low-density non-crystalline InGaZnO₄ (mass density 5.24 g/cm³), O atom (bonded to 3 In; 3.39 Å from the defect) at an O vacancy (charge 0; the missing O was bonded to 3 In and 1 Zn; nearest metals In at 1.5 Å, In at 2.0 Å, Zn at 2.8 Å, In at 2.8 Å and In at 3.3 Å) by HSE06 on r²SCAN geometries (remark: such values missed their lab check; a learned potential made the glass) -> oxygen-17 quadrupolar coupling C_Q 5.92 MHz
gaseous AlCl2(NEt2), name: dichloro(diethylamido)aluminium by ωB97M-V//ωB97X-D3(BJ) (remark: not checked against measurements) -> IE_ad 8.07 eV, EA_ad 0.59 eV, negative-ion vertical detachment energy 1.71 eV
α-cristobalite SiO₂ (101) with silanol number αOH = 4.9 nm⁻² (single silanols), N atom (in C4H14HfN3; bonded to 2 C and Hf; one of 2 alike) of the adsorbed product of the step O-Hf(C5H5)(NMe2)2* + NH3 → O-Hf(NH2)(NMe2)2* + CpH (earlier: HfCp(NMe2)3 binds at O-H and loses NMe2 as HNMe2), coverage 0.61 × 10¹⁴ cm⁻² by HSE06 ΔSCF on r²SCAN+rVV10 geometries (remark: its lab check passed, but had no case like this; the product may have lower forms) -> N 1s binding energy (referenced to the vacuum level of the adsorbate-free surface, calibrated to one measured line) 403.07 eV
In-Ga-O in the amorphous phase (In:Ga at. ratio 1:1), O atom (bonded to 1 In and 2 Ga; 3.02 Å from the defect) at an O vacancy (charge 0; the missing O was bonded to 3 Ga; nearest metals Ga at 1.5 Å, Ga at 1.7 Å, Ga at 2.5 Å, In at 3.0 Å and Ga at 3.3 Å) by HSE06 on r²SCAN geometries (remark: such values missed their lab check; a learned potential made the glass) -> oxygen-17 quadrupolar coupling C_Q 5.98 MHz